{"formula": "O-decorated Σ13(431)/[-111] STGB in bcc-Mo", "case": "0.99 solute atoms/nm²", "xc": "DFT-r2SCAN", "remark": "this method missed its lab check", "segregation energy at the most favorable segregation site, referenced to the lowest-energy bulk Mo site (negative means segregation is favorable) [eV]": -2.27}